Crystal	System	Functional	Remark	Result
substitutional Ti on the Sc sublattice at the Σ3 (112)/[1-10] STGB in L1_2 Al3Sc	one solute atom per 1.64 nm²	DFT-PBEsol	not checked against measurements; the cut leaves faces that lie above the crystal's plain ones	change in ideal work of separation per segregant atom, Rice-Wang thermodynamic model, segregant remaining at its as-fractured site (negative if embrittling) 0.68 eV
interstitial O at the coincidence interface of tetragonal MoSi2(110) with N-terminated TiN(111)	one solute atom per 0.71 nm², matched at 4:9 surface cells, rotated by 0.1°, TiN strained by 0.9% and 0.6%	RPBE	the same calculation in r2SCAN missed its lab check; an idealized interface, with no sites tried inside the TiN; the fracture surfaces are metastable	change in Griffith work of interfacial separation per solute atom (Rice-Wang, negative if embrittling), solute on the MoSi2 fracture surface -0.96 eV
Σ3 (112)[1-10] symmetric tilt CSL boundary in CsCl-type NiAl with Ni substituted by S	one solute atom per 0.80 nm²	DFT-r2SCAN	not checked against measurements	solute-induced change in the work of separation per solute atom in the Rice-Wang model, lowest-energy site on either fracture surface (negative = embrittling) -3.26 eV; change in ideal work of separation per area, solute in its most stable free-surface site on either side -0.65 J/m²; solute segregation energy to the free surface of NiAl, substitutional bulk reference, most favourable site on either fracture surface (negative favours segregation) -4.05 eV
W on the Si site at the (110) twin boundary in MnP-type NiSi	one solute atom per 0.68 nm²	RPBE	not checked against measurements; the fracture surfaces are metastable	change in ideal work of separation per segregant atom, Rice-Wang thermodynamic model, segregant remaining at its as-fractured site (negative if embrittling) 0.58 eV